| compound | space group | system | measured | functional | theoretical band-gap energy [eV] |
|---|---|---|---|---|---|
| gallium nitride (GaN) | No. 136 | under 12 GPa pressure | GaN (wurtzite, P63mc) at ambient pressure: band gap = 3.39 eV (298 K) | GW (G₀W₀@HSE06) | 4.02 |
| Ni5Mn | No. 65 | +1.12% shear deformation between [100] and [010] | - | r²SCAN | 0.00 |